Simulation summary

We ran r2SCAN ΔSCF on r2SCAN+rVV10 geometries on a C atom (bonded to 3 H and C) of intact adsorbed Si(nPr)(OMe)3 on Mo(110) (clean surface) (surface concentration Γ = 0.65 nm⁻²) (remark: not checked against measurements; at best metastable, as a reacted form is lower) and found that its initial-state part of the C 1s shift (relative to C bonded to 3 H and C in gaseous Si(nPr)(OMe)3, after adding the adsorbate-free surface's work function) is 1.84 eV.